DFT results

## CoLiO2 (P4/mmm, no. 123)
DFT (PBE) results
DOS near EF (about ±0.4 eV): 0.659 states/eV per atom
spin polarization ratio near the Fermi energy: -52.85 %
largest local magnetic moment (spin contribution): 1.896 μ_B

## AlNbTiC (P-6m2, no. 187), Sn substituting for Al (next to 6 Al and 6 Ti), 25% Sn doping
DFT (PBE) results
DOS near EF (about ±0.4 eV): 0.364 states/eV per atom

## IrRuO4 (Cmmm, no. 65), neutral missing O atom (next to 2 Ir and 1 Ru), -1.5% biaxial strain in the (100) plane ({110} in the parent tetragonal cell), 24-atom supercell
SCAN results
DOS near EF (about ±0.4 eV): 0.482 states/eV per atom

## Sn2Si3C4Ge (P3m1)
r2SCAN meta-GGA results
DOS near EF (about ±0.4 eV): 0.079 states/eV per atom

## Si4Ge3C (P-43m)
DFT (PBE) results
DOS near EF (about ±0.4 eV): 0.100 states/eV per atom
Voigt–Reuss–Hill shear modulus: 63.51 GPa
Young's modulus E in the Hill approximation: 154.9 GPa
energy of mixing ΔE_mix (reference states: SiGe and SiC, both in space group F-43m): 268.6 meV per atom
polycrystalline Poisson's ratio ν (Hill average): 0.220
Vickers hardness predicted by an empirical model: 9.590 GPa

## NbS2, sheet
DFT-LDA results
remark: doubtful
DOS near EF (about ±0.4 eV): 0.674 states/eV per atom

## V2NbN3 (P-6m2), neutral N interstitial, 24-atom cell
DFT (PBE) results
DOS near EF (about ±0.4 eV): 0.305 states/eV per atom

## PdTa2S6 (C2/m, no. 12)
DFT-LDA results
DOS near EF (about ±0.4 eV): 0.151 states/eV per atom

## AlInNSb (R3m, no. 160)
DFT-LDA results
remark: doubtful
DOS near EF (about ±0.4 eV): 0.235 states/eV per atom

## Pt
DFT (PBEsol) results
DOS near EF (about ±0.4 eV): 1.493 states/eV per atom
directionally averaged bare plasma frequency: 8.945 eV
directionally averaged resistivity–mean free path product: 3.415 10⁻¹⁶ Ω m²
observed: plasma energy 6.6 eV (300 K, infrared Drude fit)

## Sn2Si4C5Ge (Pm, no. 6), neutral Li interstitial, cell size N_atoms = 24
DFT (PBEsol) results
DOS near EF (about ±0.4 eV): 0.114 states/eV per atom

## AlPt3 (P4/mbm, no. 127), Sn substituting for Al, 12.5% Sn doping
DFT (PBEsol) results
remark: doubtful: the average over energy may be far from the value at the Fermi level itself, and can even change the other way
DOS near EF (about ±0.4 eV): 0.511 states/eV per atom

## CoCu4 (C2/m), Ni substituting for Cu (next to 2 Co and 10 Cu), 12.5% Ni
DFT-LDA results
DOS near EF (about ±0.4 eV): 0.799 states/eV per atom
spin polarization ratio near the Fermi energy: -53.84 %
total spin moment per cell: 3.187 μ_B
largest local magnetic moment (spin contribution): 1.480 μ_B

## CuScSi (P31m, no. 157), Hf substituting for Sc, 1/9 substitution
DFT (PBEsol) results
DOS near EF (about ±0.4 eV): 0.255 states/eV per atom

## CoMnP (Pnma, no. 62), B substituting for P, 25% B doping
WC results
DOS near EF (about ±0.4 eV): 0.695 states/eV per atom
spin polarization ratio near the Fermi energy: 2.08 %
total spin moment per cell: 11.01 μ_B
largest local magnetic moment (spin contribution): 2.589 μ_B

## Ga3Mg3K2 (R3m, no. 160), neutral missing Mg atom (next to 4 Ga and 4 K), cell size N_atoms = 32
DFT (PBEsol) results
DOS near EF (about ±0.4 eV): 0.333 states/eV per atom